Calculated properties

OZn, In at the Zn position complexed with Cu at the Zn position, charge +1, spin 1/2, about C1 symmetry, nucleus: Zn with 4 O at 1.94 to 2.00 Å, 3.34 Å from the atom with the most spin / DFT-HSE06 (remark: the isotropic part lacks core polarization) / isotropic ⁶⁷Zn hyperfine coupling a: -1.82 MHz / axial ⁶⁷Zn hyperfine coupling b (A∥ = a + 2b): 0.17 MHz